First-principles data

Q: What does r²SCAN give for Sc5Sn2As (space group No. 140)?
A: The incompressibility is 73 GPa.

Q: What does r2SCAN+U give for CaNi2O4 (space group No. 57)?
A: The average volume per atom is 10 A^3/atom.

Q: What does r2SCAN+rVV10 give for C12H13NO2 (space group P21)?
A: The electron band mass is 2.20 m0.

Q: What does r2SCAN+rVV10 shifted to the HSE06 gap give for Cs3La3ZrSe8 (space group No. 166)?
A: The ordinary refractive index at 589 nm is 2.58 and the refractive index along the c axis at 589 nm is 2.35.

Task: estimate the r²SCAN result for Ca8Zn2Ga (space group C2/m).
Answer: mean atoms-in-molecules (AIM) basin volume for Ca 19.8 Å3, mean atoms-in-molecules (AIM) basin volume for Zn 61.9 Å3 and mean atoms-in-molecules (AIM) basin volume for Ga 66.4 Å3

Q: What does r²SCAN give for Nb7Ru (space group I4/mmm)?
A: The maximum ρλ over the transport axes is 11.0 ×10⁻¹⁶ Ω m².

Q: What does r2SCAN+U give for MnGa2TeO8 (space group No. 65)?
A: The Pugh's ratio B/G is 1.83, the longitudinal wave speed cL is 7.57 km s⁻¹, the transverse sound velocity is 4.26 km s⁻¹, the average sound velocity is 4.74 km s⁻¹, the θD is 650 K and the minimum lattice thermal conductivity κ_min is 1.9 W/m-K.

Task: estimate the r²SCAN result for Pd5Bi2Se2 (space group No. 12).
Answer: C_abs/V of a small sphere in water (400–700 nm) 20 μm²/μm³ and C_abs/V of a small sphere in water (700–1350 nm) 5.3 μm²/μm³